Computed values

crystal & space group & system & method & remark & result \\
\hline
LiCl·H$_2$O & Cmcm & hydrogen vacancy defect & r²SCAN with HSE06 band edges & - & unpaired electron number in the q = +1 state 0.00; unpaired electron number in the q = 0 state 1; unpaired electron number in the q = -1 state 0.00 \\
PdB$_2$O$_4$ & I$\bar{4}$2d & oxygen vacancy defect, site 8d at 0.25 0.25 0.12 & r²SCAN with HSE06 band edges & further charges may be stable & unpaired electron number in the q = +2 state 0.00; unpaired electron number in the q = +1 state 1; unpaired electron number in the q = 0 state 0.00 \\